DFT results

O vacancy near the SiO2/4H-SiC(11-20) interface, 2.2 Å from interface 2 in a-SiO2, coordinated by 2 Si
functional: HISS
remark: one site in one model; one charge is only metastable; the same calculation in HSE06 missed its lab check
transition level above valence band of 4H-SiC (+1/0): -1.15 eV